According to r2SCAN meta-GGA, orthorhombic ordered W$_{0.5}$Mo$_{0.5}$O$_{3}$ in Pmm2 (remark: doubtful: it includes the strain energy of another functional's geometry) has a formation enthalpy of -2.17 eV per atom. At the PET-OMAD-S (machine-learned potential) level, orthorhombic HfTa$_{3}$Si$_{4}$ in Pmmn shows an atomic volume of 15.9 Å3/atom. At the GGA-PBEsol level, tetragonal PbSn$_{4}$Te$_{5}$ in I4/mmm shows an atomic volume of 31.4 Å3/atom. At the GGA-PBEsol level, rhombohedral ordered Ba$_{0.5}$Ca$_{0.5}$F$_{2}$ in R$\bar{3}$m (+1.5% biaxial strain in the (11-20) plane) shows an energy relative to the unstrained structure of 1.946 meV/atom and a ⟨σ$_{∥}$⟩ (tension positive) of 1.248 GPa.